Simulation summary

Formula; Space group; System; Method; Remark; Substitutional energy [eV]
Mg2GeSiO6; R3, No. 146; substitutional In on the Si site, site fraction 1/4; PBE; doubtful; 6.16
Ti4CN3; P4/mmm, No. 123; substitutional S on the N site (site 2 of 2), site fraction 1/12; PBE; -; 2.42
LaYAlGaO6; R3; Cd substituting for Al, 1 in 4; PBE; -; 7.66
α-SnO; P4/nmm; In substituting for Sn, 1 in 16; rVV10; -; 0.53
Zn2SnSiO6; R3; In substituting for Zn (3-fold site), 1 in 8; PBE; -; 1.32
ordered Sn0.5Ge0.3Si0.2; Cm, No. 8; substitutional In on the Sn site (next to 4 Sn), site fraction 1/15; MACE-MPA-0 (machine-learned potential); -; 0.18
ordered Mg0.5Zn0.5O; P4/mmm, No. 123; substitutional N on the O site (next to 4 Mg and 2 Zn), site fraction 1/16; LDA; doubtful: it includes the strain energy of another functional's geometry; 5.15
LuBi2O4Cl; P4/mmm, No. 123; substitutional S on the Cl site, site fraction 1/4; PBE; -; 2.70
stannite Cu2HgSiTe4; I-42m; Ga substituting for Si, 1 in 4; BLYP; doubtful: it includes the strain energy of another functional's geometry; -0.78
MnFeNi6; Fm-3m; Zn substituting for Mn, 1 in 4; PBEsol; -; -0.19
Zr3Ta2C5; C2/m, No. 12; substitutional W on the Zr site (site 2 of 2), site fraction 1/9; PET-MAD-S 1.6 (machine-learned potential); -; 2.73
RuGe; Pm-3m; Pd substituting for Ru, 1 in 16; PET-OMat-S (machine-learned potential); -; 0.38
YSc5In2N8; R3m, No. 160; substitutional C on the N site (site 7 of 8), site fraction 1/24; optB88-vdW; doubtful: it includes the strain energy of another functional's geometry; 3.92
InGaAl2P4; Pm; Pb substituting for In, 1 in 4; r2SCAN+D3(BJ); doubtful: it includes the strain energy of another functional's geometry; 1.95
ZrMoN2; P-6m2; C substituting for N, 1 in 18; r2SCAN; -; 0.84
C54 titanium disilicide; Fddd, No. 70; substitutional Hf on the Ti site, site fraction 1/12; optB88-vdW; doubtful: it includes the strain energy of another functional's geometry; 0.23
NbWAl10; P312, No. 149; substitutional Ge on the Al site (site 2 of 5), site fraction 1/30; PET-MAD-S 1.6 (machine-learned potential); -; 0.71
KMo2AgC2; P-6m2; In substituting for Ag, 1 in 4; PBE; -; -0.97
SrHfSb2; R-3m, No. 166; substitutional Ge on the Sb site, site fraction 1/14; PBEsol; -; 0.67
Be4ReGa; F-43m, No. 216; substitutional Zn on the Ga site, site fraction 1/4; PBEsol; -; 0.34
Ga3PSb2; P3m1; S substituting for P (site 1 of 2), 1 in 6; PET-OMat-S+D3(BJ) (machine-learned potential); -; -0.24
ordered Sn0.25Si0.75O2; Pmmm, No. 47; substitutional Al on the Si site (site 1 of 3), site fraction 1/9; MACE-MPA-0 (machine-learned potential); -; 0.12
ordered Si0.5Ge0.25Sn0.25; P-4m2, No. 115; substitutional Bi on the Sn site, +2% (001) epitaxial strain, dopant fraction 1/8; r2SCAN; doubtful: it includes the strain energy of another functional's geometry; 1.23
Hg5In2Te8; I-4m2; Tl substituting for Hg (site 1 of 2), 1 in 10; PBEsol; doubtful; 0.34
orthorhombic calcium dihydride; -; substitutional La on the Ca site, site fraction 1/8; MACE-MPA-0 (machine-learned potential); -; 0.27
ordered Sn0.5Ge0.5; P63mc, No. 186; substitutional As on the Ge site, site fraction 1/18; r2SCAN; doubtful; 0.20
TiSiC2; R3m; Zr substituting for Ti, under -1% of biaxial strain in the (0001) plane (on the ordered crystal's own axes), 1 in 16; r2SCAN+rVV10; -; 0.68
LiAuS; Fddd; Cd substituting for Li, 1 in 8; r2SCAN+D4; -; 2.81
AuGa2; Fm-3m; Sn substituting for Ga, 1 in 16; MACE-MPA-0 (machine-learned potential); -; 0.28
molybdenum mononitride (MoN); P63/mmc, No. 194; substitutional O on the N site, site fraction 1/16; PBE; doubtful: it includes the strain energy of another functional's geometry; -0.34
Zr2IrAuSn2; R3m; Fe substituting for Ir, 1 in 4; r2SCAN+rVV10; -; 2.33
HfPdSi; Pnma, No. 62; substitutional Sn on the Si site, site fraction 1/8; PBEsol; -; 1.50